Calculated properties

When Rh<sub>2</sub>O<sub>2</sub>F<sub>3</sub> in C2/c, #15 is calculated with r2SCAN, the K<sub>0</sub> is 138 GPa.
When Sr2Pd2Sb in C2/c is calculated with r2SCAN+rVV10, the plasma frequency ω<sub>p</sub> is 1.93 eV, the Fermi velocity v<sub>F</sub> (rms) is 2.97 ×10⁵ m/s, the ρ·λ is 42.1 ×10⁻¹⁶ Ω m², the plasma frequency along the direction where it is lowest is 1.54 eV, the largest intraband plasma frequency is 2.32 eV and the ρλ product along the best axis is 33.0 ×10⁻¹⁶ Ω m².
When ZrTi<sub>2</sub>Co intermetallic in P4/mmm, #123 is calculated with r2SCAN, the zirconium 4d occupation number per atom is 3.4, the barycentre of the filled part of the Zr 4d band referenced to the Fermi energy is -1.35 eV, the titanium 3d occupation number per atom is 2.9, the barycentre of the filled part of the Ti 3d band referenced to the Fermi energy is -1.59 eV, the cobalt 3d occupation number per atom is 7.8 and the barycentre of the filled part of the Co 3d band referenced to the Fermi energy is -2.51 eV.
We ran r2SCAN+rVV10 on the thallium cobalt zirconium selenide TlCoZrSe<sub>3</sub> in P2<sub>1</sub>/m, #11 and found that its conduction-band density-of-states effective mass is 1.2 m₀, its conduction band effective density of states N<sub>c</sub> at room temperature is 3.3e+19 cm⁻³, its energy separation to the next conduction band of the same spin is 0.01 eV, its effective mass (holes) is 3.0 m₀, its DOS effective mass m*<sub>DOS</sub> (holes) is 5.4 m₀ and its effective density of states in the valence band at room temperature is 3.2e+20 cm⁻³.
When β-Na2S2 in P63/mmc is calculated with r2SCAN, the average Bader volume per Na atom is 9.5 Å3 and the average Bader volume per S atom is 34.4 Å3.
When C<sub>12</sub>H<sub>18</sub>N<sub>4</sub>O in P-1, #2 is calculated with r2SCAN+rVV10, the ΔH<sub>f</sub> is -0.12 eV atom⁻¹.
When BaLaCuO<sub>2</sub>(BO<sub>3</sub>) in P4bm, #100 is calculated with r2SCAN, the VB1–VB2 splitting in the spin channel of the VBM is 0.75 eV.
When YZrPd<sub>6</sub> intermetallic in P4/mmm, #123 is calculated with r2SCAN, the absorption cross section per unit volume of a small sphere in water from 400 to 700 nm is 7.8 μm²/μm³ and the absorption cross section per unit volume of a small sphere in water from 700 to 1350 nm is 1.8 μm²/μm³.
When the thallium lanthanum oxide Tl<sub>3</sub>LaO<sub>6</sub> in P2<sub>1</sub>/m, #11 is calculated with r2SCAN, the average Bader volume per Tl atom is 16.0 Å3, the average Bader volume per La atom is 17.3 Å3 and the average Bader volume per O atom is 13.0 Å3.
When ScPdAl<sub>4</sub> intermetallic in Cmcm, #63 is calculated with r2SCAN, the stiffness coefficient c<sub>44</sub> is 54.5 GPa, the stiffness coefficient c<sub>55</sub> is 67.7 GPa and the stiffness coefficient c<sub>66</sub> is 57.1 GPa.
We ran r2SCAN+rVV10 on silicon disulfide (SiS<sub>2</sub>) in P2<sub>1</sub>/c, #14 and found that its silicon 3p occupation number per atom is 2.2, its sulfur 3p occupation number per atom is 4.5 and its occupied S 3p band center relative to the valence band maximum is -2.25 eV.
We ran r2SCAN+U on Ag2PbPuBr8 in P-1 and found that its volume per atom is 33.5 A^3/atom.